Calculations on a neutral vacant Zn site (Va_{Zn}) in Mg5Zn [R32, No. 155] (supercell of 48 atoms, under zinc-rich conditions) with DFT-r2SCAN (remark: doubtful) yield a formation energy of 0.94 eV. With PET-OMat-S+D3(BJ) (machine-learned potential), we obtain for a neutral Ag interstitial in RbAgI2 [I-4m2] (36-atom cell, from the pure elements) a formation energy of 1.20 eV. With mBEEF, we obtain for a neutral Bi vacancy (site 1 of 2) in BaBi4O6Cl2 [I4/mmm] (26-atom cell, from the pure elements) (remark: doubtful: it includes the strain energy of another functional's geometry) a formation energy of 4.36 eV. With DFT-HSE06, we obtain for a neutral vacant Si site (Va_{Si}) (next to 2 Ge, 2 Mo, 6 Ru and 4 Si) in Mo2Ru3Si3Ge2 [P2/m, No. 10] (30-atom host supercell, chemical potentials taken from the elemental phases) (remark: doubtful: it includes the strain energy of another functional's geometry) a formation energy of 1.21 eV. Calculations on a neutral vacant Al site (Va_{Al}) in La2Ru2Al [Immm, No. 71] (35-atom host supercell, chemical potentials taken from the elemental phases) with r2SCAN+rVV10 yield a formation energy of 2.68 eV. Calculations on neutral antisite Nb on the Ta sublattice (Nb_{Ta}) in Ta2NbSb [P4_2/mmc, No. 131] (32-atom host supercell, chemical potentials taken from the elemental phases) with PET-OMat-S (machine-learned potential) yield a formation energy of -0.22 eV. Calculations on a neutral vacant Ta site (Va_{Ta}) (site 1 of 3) in Ta3W3C2N4 [P3m1, No. 156] (48-atom host supercell, chemical potentials taken from the elemental phases) with DFT-r2SCAN yield a formation energy of 3.11 eV. With DFT-PBEsol, we obtain for a neutral vacant Bi site (Va_{Bi}) (site 2 of 3) in La4Zn3Bi8 [Fmm2, No. 42] (30-atom host supercell, chemical potentials taken from the elemental phases) (remark: doubtful) a formation energy of 1.59 eV. With MACE-MPA-0 (machine-learned potential), we obtain for a neutral As vacancy (next to 4 Mg) in CsMg2Cd2As3 [P4mm] (32-atom cell, from the pure elements) a formation energy of 2.54 eV. With DFT-PBEsol, we obtain for a neutral vacant Ni site (Va_{Ni}) (site 4 of 4) in Co3Ni7 [C2/m, No. 12] (supercell of 30 atoms, under nickel-rich conditions) a formation energy of 1.75 eV. With DFT-PBEsol, we obtain for a neutral vacant Al site (Va_{Al}) (next to 2 As and 2 P) in Ga3AlP3As [Pmm2, No. 25] (32-atom host supercell, chemical potentials taken from the elemental phases) a formation energy of 4.16 eV. Calculations on a neutral Sr-on-Li antisite in Li2BaSrSb2 [P-3m1] (24-atom cell, from the pure elements) with DFT-PBEsol yield a formation energy of 1.16 eV. With DFT-PBEsol, we obtain for a neutral vacant Ag site (Va_{Ag}) (next to 7 Ag and 3 Se) in CsAg3Se2 [C2/m, No. 12] (36-atom host supercell, chemical potentials taken from the elemental phases) a formation energy of 0.60 eV. Calculations on neutral antisite Hf on the Zr sublattice (Hf_{Zr}) in Hf2ZrS4Te2 [P3m1, No. 156] (36-atom host supercell, chemical potentials taken from the elemental phases) with rVV10 yield a formation energy of 0.15 eV. Calculations on a neutral vacant Co site (Va_{Co}) (site 1 of 3) in Fe11Co5 [P4/mmm, No. 123] (supercell of 32 atoms, under iron-rich conditions) with PET-OMat-S (machine-learned potential) yield a formation energy of 1.83 eV. Calculations on a neutral Nb interstitial (Nb_{i}) in KBa3Nb4O12 [P4/mmm, No. 123] (40-atom host supercell, chemical potentials taken from the elemental phases) with r2SCAN+SOC yield a formation energy of 6.81 eV.